V2Mo3 (R-3m)
functional: PET-OMat-S (machine-learned potential)
remark: without LO-TO splitting
maximum zone-center phonon frequency (no LO-TO splitting): 262 1/cm

Ag2CdSiS4 (Pmn21)
functional: DFT-PBEsol
remark: without LO-TO splitting
maximum zone-center phonon frequency (no LO-TO splitting): 513 1/cm